With rev-vdW-DF2//r2SCAN+rVV10, we obtain for the etch step F2(g) → F (on a further Si and a further Si) + F (on a further Si), with the surface's Si-Si parted (the first reaction of F2 near the Sn-Si back bond of (*Si)SnF3; once the site has reacted with 2 F2; Sn in place of the reacting Si atom) on Si(100)-2×1 with the dangling bond of every dimer atom saturated by one F (simulation box with 1.18 nm² in-plane area) (remark: not checked against measurements) an adsorption energy before reaction (negative if bound) of -0.11 eV and a reaction energy (from the separated reactants to the product) of -5.50 eV.

With HSE06-D3(BJ)//r2SCAN+rVV10, we obtain for the etch step (*O)2SiF2 + HF(g) → (*O)SiF3 + *OH (HF breaking the Si-O back bond) on a-SiO2 surface at a coverage of 4.1 F nm⁻² (at the silicon atom that originally has 1.56 and 1.58 Å Si-F bonds and 1.60 and 1.61 Å Si-O bonds, losing the 1.61 Å bond, 1.45 nm² per cell) (remark: not checked against measurements; one patch of a glass that a learned potential made; one site of one small amorphous model; the surface is metastable, as it has a lower form) an adsorption energy before reaction (negative if bound) of -0.21 eV and a reaction energy (from the separated reactants to the product) of -0.31 eV.